Calculated properties

With DFT-r2SCAN, we obtain for CaPdP in I41md a reflectivity (450 nm) of 37 %, a reflectivity (550 nm) of 47 %, a reflectivity (633 nm) of 46 % and a reflectivity (650 nm) of 47 %. With DFT-r2SCAN, we obtain for intermetallic Hf2Ga3Al3 in Pmmm a reflectivity (450 nm) of 52 %, a reflectivity (550 nm) of 49 %, a reflectivity (633 nm) of 56 % and a reflectivity (650 nm) of 58 %. Calculations on intermetallic Sr4CaAl9 in R-3m with DFT-r2SCAN yield a reflectivity (450 nm) of 59 %, a reflectivity (550 nm) of 57 %, a reflectivity (633 nm) of 54 % and a reflectivity (650 nm) of 54 %. With DFT-r2SCAN, we obtain for intermetallic MgRh3Zn4 in P4/mmm a reflectivity (450 nm) of 51 %, a reflectivity (550 nm) of 57 %, a reflectivity (633 nm) of 61 % and a reflectivity (650 nm) of 60 %. Calculations on YCuSn in P63/mmc with DFT-r2SCAN yield a reflectivity (450 nm) of 34 %, a reflectivity (550 nm) of 46 %, a reflectivity (633 nm) of 59 % and a reflectivity (650 nm) of 61 %. With DFT-r2SCAN, we obtain for palladium copper arsenide (Pd2CuAs) in Fm-3m a reflectivity (450 nm) of 52 %, a reflectivity (550 nm) of 59 %, a reflectivity (633 nm) of 39 % and a reflectivity (650 nm) of 37 %. With DFT-r2SCAN, we obtain for intermetallic BaMg11Zn in C2/m a reflectivity (450 nm) of 82 %, a reflectivity (550 nm) of 81 %, a reflectivity (633 nm) of 81 % and a reflectivity (650 nm) of 81 %. Calculations on NH4Te2 in I-42m with r2SCAN+rVV10 yield a reflectivity (450 nm) of 68 %, a reflectivity (550 nm) of 69 %, a reflectivity (633 nm) of 69 % and a reflectivity (650 nm) of 69 %. Calculations on intermetallic Hf3ZrRh4 in R-3m with DFT-r2SCAN yield a reflectivity (450 nm) of 33 %, a reflectivity (550 nm) of 51 %, a reflectivity (633 nm) of 60 % and a reflectivity (650 nm) of 60 %. Calculations on intermetallic FeRh2Zn in P4/mmm with DFT-r2SCAN yield a reflectivity (450 nm) of 62 %, a reflectivity (550 nm) of 62 %, a reflectivity (633 nm) of 63 % and a reflectivity (650 nm) of 63 %. Calculations on cubic InN with DFT-r2SCAN yield a reflectivity (450 nm) of 20 %, a reflectivity (550 nm) of 20 %, a reflectivity (633 nm) of 21 % and a reflectivity (650 nm) of 21 %. With DFT-r2SCAN, we obtain for YIr in Pnma a reflectivity (450 nm) of 57 %, a reflectivity (550 nm) of 56 %, a reflectivity (633 nm) of 58 % and a reflectivity (650 nm) of 58 %. Calculations on BaPdGe2 in R-3m with DFT-r2SCAN yield a reflectivity (450 nm) of 37 %, a reflectivity (550 nm) of 43 %, a reflectivity (633 nm) of 45 % and a reflectivity (650 nm) of 45 %. With DFT-r2SCAN, we obtain for intermetallic Sc4Rh2Au in R-3m a reflectivity (450 nm) of 34 %, a reflectivity (550 nm) of 49 %, a reflectivity (633 nm) of 55 % and a reflectivity (650 nm) of 56 %. Calculations on intermetallic FeAu5 in P-62m with DFT-r2SCAN yield a reflectivity (450 nm) of 57 %, a reflectivity (550 nm) of 55 %, a reflectivity (633 nm) of 66 % and a reflectivity (650 nm) of 66 %. Calculations on intermetallic NbCoZn2 in F-43m with DFT-r2SCAN yield a reflectivity (450 nm) of 58 %, a reflectivity (550 nm) of 61 %, a reflectivity (633 nm) of 56 % and a reflectivity (650 nm) of 57 %. Calculations on intermetallic Ag6ZnGa2 in C2/m with DFT-r2SCAN yield a reflectivity (450 nm) of 68 %, a reflectivity (550 nm) of 74 %, a reflectivity (633 nm) of 79 % and a reflectivity (650 nm) of 79 %. With DFT-r2SCAN, we obtain for intermetallic LaMgRu in P-62m a reflectivity (450 nm) of 61 %, a reflectivity (550 nm) of 63 %, a reflectivity (633 nm) of 64 % and a reflectivity (650 nm) of 64 %. Calculations on intermetallic ZrPd7Sn2 in I4/mmm with DFT-r2SCAN yield a reflectivity (450 nm) of 60 %, a reflectivity (550 nm) of 64 %, a reflectivity (633 nm) of 62 % and a reflectivity (650 nm) of 60 %. Calculations on Ta2NiSe5 in Cmcm with r2SCAN+rVV10 yield a reflectivity (450 nm) of 34 %, a reflectivity (550 nm) of 38 %, a reflectivity (633 nm) of 38 % and a reflectivity (650 nm) of 38 %. Calculations on intermetallic Sc6Ir5Ag in Immm with DFT-r2SCAN yield a reflectivity (450 nm) of 33 %, a reflectivity (550 nm) of 50 %, a reflectivity (633 nm) of 59 % and a reflectivity (650 nm) of 61 %. With DFT-r2SCAN, we obtain for GdZnAl in P63/mmc a reflectivity (450 nm) of 41 %, a reflectivity (550 nm) of 48 %, a reflectivity (633 nm) of 50 % and a reflectivity (650 nm) of 50 %. Calculations on Mg2Pt3Ge2 in R3m with DFT-r2SCAN yield a reflectivity (450 nm) of 43 %, a reflectivity (550 nm) of 55 %, a reflectivity (633 nm) of 61 % and a reflectivity (650 nm) of 62 %. With DFT-r2SCAN, we obtain for intermetallic GdIrCu in Imma a reflectivity (450 nm) of 55 %, a reflectivity (550 nm) of 56 %, a reflectivity (633 nm) of 57 % and a reflectivity (650 nm) of 57 %. Calculations on intermetallic LiRhZnSn in F-43m with DFT-r2SCAN yield a reflectivity (450 nm) of 43 %, a reflectivity (550 nm) of 41 %, a reflectivity (633 nm) of 37 % and a reflectivity (650 nm) of 40 %. With DFT-r2SCAN, we obtain for Heusler Ir2MnAl a reflectivity (450 nm) of 49 %, a reflectivity (550 nm) of 49 %, a reflectivity (633 nm) of 50 % and a reflectivity (650 nm) of 50 %. Calculations on Ti6IrGa in Pm-3 with DFT-r2SCAN yield a reflectivity (450 nm) of 52 %, a reflectivity (550 nm) of 59 %, a reflectivity (633 nm) of 61 % and a reflectivity (650 nm) of 61 %. Calculations on intermetallic LaPt2CuAl in I-4m2 with DFT-r2SCAN yield a reflectivity (450 nm) of 50 %, a reflectivity (550 nm) of 50 %, a reflectivity (633 nm) of 54 % and a reflectivity (650 nm) of 55 %. With DFT-r2SCAN, we obtain for intermetallic PtCuZn2 in P4/mmm a reflectivity (450 nm) of 44 %, a reflectivity (550 nm) of 59 %, a reflectivity (633 nm) of 77 % and a reflectivity (650 nm) of 79 %. With r2SCAN+rVV10, we obtain for CaCu in P63/mmc a reflectivity (450 nm) of 47 %, a reflectivity (550 nm) of 74 %, a reflectivity (633 nm) of 74 % and a reflectivity (650 nm) of 73 %. With DFT-r2SCAN, we obtain for HfNb2Mo3 in P4/mmm a reflectivity (450 nm) of 52 %, a reflectivity (550 nm) of 53 %, a reflectivity (633 nm) of 57 % and a reflectivity (650 nm) of 58 %. With DFT-r2SCAN, we obtain for intermetallic Fe3ZnAl4 in P4/mmm a reflectivity (450 nm) of 54 %, a reflectivity (550 nm) of 52 %, a reflectivity (633 nm) of 53 % and a reflectivity (650 nm) of 53 %.